{"formula": "wurtzite AlN with Zn on 16.7% of the cation sites and Ti on 16.7% of the cation sites", "case": "stress-free, one quasi-random Al32Zn8Ti8N48 cell, single domain", "xc": "r2SCAN+rVV10", "e33 (clamped-ion) [C/m2]": -0.71, "ion-relaxation contribution to e33 [C/m2]": 2.32, "unrelaxed-ion elastic constant C33 [GPa]": 422}
{"formula": "Pca2₁ HfO₂ with Y on 3.12% and Nb on 3.12% of the cation sites", "case": "mechanically free, single Hf₃₀YNbO₆₄ SQS, monodomain, long axis as 1, polarization as 3, sign of P taken from the fluorite reference", "xc": "r2SCAN+rVV10", "e33 (clamped-ion) [C/m2]": 0.62, "ion-relaxation contribution to e33 [C/m2]": -2.05, "unrelaxed-ion elastic constant C33 [GPa]": 451}
{"formula": "polar Pca2₁ phase of Hf₀.₅Zr₀.₅O₂ with 6.25 cat.% La and compensating vacancies on 1.56% of O sites", "case": "single-domain (111) epitaxial film at +3% in-plane biaxial strain, single Hf₁₅Zr₁₅La₂O₆₃ SQS, 1 ∥ long axis, 3 ∥ polarization defined relative to the fluorite phase", "xc": "r2SCAN+rVV10", "e33 (clamped-ion) [C/m2]": 0.53, "ion-relaxation contribution to e33 [C/m2]": -2.83, "unrelaxed-ion elastic constant C33 [GPa]": 401}
{"formula": "magnesium- and zirconium-codoped wurtzite Al₀.₇₅Sc₀.₂₅N, with 4.17% and 4.17% of cation sites occupied, respectively", "case": "fully relaxed, single Al₃₂Sc₁₂Zr₂Mg₂N₄₈ SQS, single domain", "xc": "r2SCAN+rVV10", "e33 (clamped-ion) [C/m2]": -0.50, "ion-relaxation contribution to e33 [C/m2]": 2.91, "unrelaxed-ion elastic constant C33 [GPa]": 372}
{"formula": "wurtzite GaN doped with 50% Sc on the cation sites", "case": "(0001)-oriented film at -2% biaxial strain, single Ga₂₄Sc₂₄N₄₈ special quasirandom structure, monodomain", "xc": "r2SCAN+rVV10", "e33 (clamped-ion) [C/m2]": -0.93, "ion-relaxation contribution to e33 [C/m2]": 2.72, "unrelaxed-ion elastic constant C33 [GPa]": 335}
{"formula": "C-doped polar orthorhombic HfO₂ (Pca2₁) with C on 3.12% of cation sites", "case": "mechanically free, single Hf₃₁CO₆₄ SQS, monodomain, long axis as 1, polarization as 3, sign of P taken from the fluorite reference", "xc": "r2SCAN+rVV10", "e33 (clamped-ion) [C/m2]": 0.59, "ion-relaxation contribution to e33 [C/m2]": -1.66, "unrelaxed-ion elastic constant C33 [GPa]": 463}
{"formula": "Ce-doped polar orthorhombic ZrO₂ (Pca2₁) with Ce on 6.25% of cation sites", "case": "single-domain (111) epitaxial film at +2% in-plane biaxial strain, single Zr₃₀Ce₂O₆₄ SQS, 1 ∥ long axis, 3 ∥ polarization defined relative to the fluorite phase", "xc": "r2SCAN+rVV10", "e33 (clamped-ion) [C/m2]": 0.64, "ion-relaxation contribution to e33 [C/m2]": -2.31, "unrelaxed-ion elastic constant C33 [GPa]": 402}
{"formula": "magnesium- and germanium-codoped wurtzite AlN, with 8.33% and 8.33% of cation sites occupied, respectively", "case": "fully relaxed, single Al₄₀Mg₄Ge₄N₄₈ SQS, single domain", "xc": "r2SCAN+rVV10", "e33 (clamped-ion) [C/m2]": -0.43, "ion-relaxation contribution to e33 [C/m2]": 1.89, "unrelaxed-ion elastic constant C33 [GPa]": 461}
{"formula": "polar orthorhombic (space group No. 29) Hf₀.₅Zr₀.₅O₂ co-substituted with Al (6.25% of cation sites) and Gd (6.25% of cation sites) plus compensating O-site vacancies (3.12% of O sites)", "case": "mechanically free, single Hf₁₄Zr₁₄Al₂Gd₂O₆₂ SQS, monodomain, long axis as 1, polarization as 3, sign of P taken from the fluorite reference", "xc": "r2SCAN+rVV10", "remark": "functionals disagree widely", "e33 (clamped-ion) [C/m2]": 0.55, "ion-relaxation contribution to e33 [C/m2]": -2.87}
{"formula": "Ce-doped polar orthorhombic HfO₂ (Pca2₁) with Ce on 6.25% of cation sites", "case": "single-domain (111) epitaxial film at +3% in-plane biaxial strain, single Hf₃₀Ce₂O₆₄ SQS, 1 ∥ long axis, 3 ∥ polarization defined relative to the fluorite phase", "xc": "r2SCAN+rVV10", "remark": "functionals disagree widely", "e33 (clamped-ion) [C/m2]": 0.59, "ion-relaxation contribution to e33 [C/m2]": -2.47}
{"formula": "wurtzite Al₀.₇₅Sc₀.₂₅N with Zn on 18.8% of the cation sites and compensating vacancies on 6.25% of the N sites", "case": "fully relaxed, single Al₂₇Sc₁₂Zn₉N₄₅ SQS, single domain", "xc": "r2SCAN+rVV10", "e33 (clamped-ion) [C/m2]": -0.43, "ion-relaxation contribution to e33 [C/m2]": 2.62, "unrelaxed-ion elastic constant C33 [GPa]": 337}
{"formula": "polar orthorhombic (Pca21) ZrO2 with Y on 6.25% of the cation sites and compensating vacancies on 1.56% of the O sites", "case": "(001) film at +1% biaxial strain, one quasi-random Zr30Y2O63 cell, single domain, axis 1 the long one and 3 along the polarization as counted from fluorite", "xc": "r2SCAN+rVV10", "e33 (clamped-ion) [C/m2]": 0.59, "ion-relaxation contribution to e33 [C/m2]": -2.38, "unrelaxed-ion elastic constant C33 [GPa]": 407}
{"formula": "wurtzite GaN doped with 16.7% Gd on the cation sites", "case": "fully relaxed, single Ga₄₀Gd₈N₄₈ SQS, single domain", "xc": "r2SCAN+rVV10", "e33 (clamped-ion) [C/m2]": -0.89, "ion-relaxation contribution to e33 [C/m2]": 2.10, "unrelaxed-ion elastic constant C33 [GPa]": 388}
{"formula": "wurtzite Ga₀.₇₅Sc₀.₂₅N doped with 8.33% La on the cation sites", "case": "fully relaxed, single Ga₃₂Sc₁₂La₄N₄₈ SQS, single domain", "xc": "r2SCAN+rVV10", "e33 (clamped-ion) [C/m2]": -0.88, "ion-relaxation contribution to e33 [C/m2]": 2.76, "unrelaxed-ion elastic constant C33 [GPa]": 348}
{"formula": "calcium- and titanium-codoped wurtzite GaN, with 8.33% and 8.33% of cation sites occupied, respectively", "case": "(0001)-oriented film at +2% biaxial strain, single Ga₄₀Ca₄Ti₄N₄₈ special quasirandom structure, monodomain", "xc": "r2SCAN+rVV10", "e33 (clamped-ion) [C/m2]": -0.80, "ion-relaxation contribution to e33 [C/m2]": 2.25, "unrelaxed-ion elastic constant C33 [GPa]": 383}
{"formula": "Pca2₁ ZrO₂ with Y on 12.5% and Ta on 12.5% of the cation sites", "case": "mechanically free, single Zr₂₄Y₄Ta₄O₆₄ SQS, monodomain, long axis as 1, polarization as 3, sign of P taken from the fluorite reference", "xc": "r2SCAN+rVV10", "e33 (clamped-ion) [C/m2]": 0.64, "ion-relaxation contribution to e33 [C/m2]": -2.53, "unrelaxed-ion elastic constant C33 [GPa]": 422}
{"formula": "wurtzite GaN with Mg on 6.25% of the cation sites and compensating vacancies on 2.08% of the N sites", "case": "stress-free, one quasi-random Ga45Mg3N47 cell, single domain", "xc": "r2SCAN+rVV10", "e33 (clamped-ion) [C/m2]": -0.79, "ion-relaxation contribution to e33 [C/m2]": 1.65, "unrelaxed-ion elastic constant C33 [GPa]": 441}
{"formula": "polar orthorhombic (Pca21) Hf0.5Zr0.5O2 with Ti on 6.25% of the cation sites", "case": "(001) film at -1% biaxial strain, one quasi-random Hf15Zr15Ti2O64 cell, single domain, axis 1 the long one and 3 along the polarization as counted from fluorite", "xc": "r2SCAN+rVV10", "e33 (clamped-ion) [C/m2]": 0.67, "ion-relaxation contribution to e33 [C/m2]": -1.97, "unrelaxed-ion elastic constant C33 [GPa]": 447}
{"formula": "polar Pca2₁ phase of HfO₂ with 6.25 cat.% Sc and compensating vacancies on 1.56% of O sites", "case": "single-domain (111) epitaxial film at 0% in-plane biaxial strain, single Hf₃₀Sc₂O₆₃ SQS, 1 ∥ long axis, 3 ∥ polarization defined relative to the fluorite phase", "xc": "r2SCAN+rVV10", "e33 (clamped-ion) [C/m2]": 0.59, "ion-relaxation contribution to e33 [C/m2]": -1.77, "unrelaxed-ion elastic constant C33 [GPa]": 448}
{"formula": "wurtzite Al₀.₈₃Sc₀.₁₇N doped with 12.5% In on the cation sites", "case": "fully relaxed, single Al₃₄Sc₈In₆N₄₈ SQS, single domain", "xc": "r2SCAN+rVV10", "e33 (clamped-ion) [C/m2]": -0.56, "ion-relaxation contribution to e33 [C/m2]": 2.35, "unrelaxed-ion elastic constant C33 [GPa]": 399}
{"formula": "polar Pca2₁ phase of Hf₀.₅Zr₀.₅O₂ with 6.25 cat.% Lu and compensating vacancies on 1.56% of O sites", "case": "single-domain (001) epitaxial film at -2% in-plane biaxial strain, single Hf₁₅Zr₁₅Lu₂O₆₃ SQS, 1 ∥ long axis, 3 ∥ polarization defined relative to the fluorite phase", "xc": "r2SCAN+rVV10", "e33 (clamped-ion) [C/m2]": 0.64, "ion-relaxation contribution to e33 [C/m2]": -1.44, "unrelaxed-ion elastic constant C33 [GPa]": 452}
{"formula": "polar Pca2₁ phase of HfO₂ with 12.5 cat.% Bi and compensating vacancies on 3.12% of O sites", "case": "mechanically free, single Hf₂₈Bi₄O₆₂ SQS, monodomain, long axis as 1, polarization as 3, sign of P taken from the fluorite reference", "xc": "r2SCAN+rVV10", "e33 (clamped-ion) [C/m2]": 0.61, "ion-relaxation contribution to e33 [C/m2]": -2.05, "unrelaxed-ion elastic constant C33 [GPa]": 415}
{"formula": "polar Pca2₁ phase of HfO₂ with 6.25 cat.% Ni and compensating vacancies on 3.12% of O sites", "case": "mechanically free, single Hf₃₀Ni₂O₆₂ SQS, monodomain, long axis as 1, polarization as 3, sign of P taken from the fluorite reference", "xc": "r2SCAN+rVV10", "e33 (clamped-ion) [C/m2]": 0.54, "ion-relaxation contribution to e33 [C/m2]": -1.42, "unrelaxed-ion elastic constant C33 [GPa]": 449}
{"formula": "polar Pca2₁ phase of Hf₀.₅Zr₀.₅O₂ with 6.25 cat.% Gd and compensating vacancies on 1.56% of O sites", "case": "single-domain (001) epitaxial film at 0% in-plane biaxial strain, single Hf₁₅Zr₁₅Gd₂O₆₃ SQS, 1 ∥ long axis, 3 ∥ polarization defined relative to the fluorite phase", "xc": "r2SCAN+rVV10", "e33 (clamped-ion) [C/m2]": 0.60, "ion-relaxation contribution to e33 [C/m2]": -2.11, "unrelaxed-ion elastic constant C33 [GPa]": 428}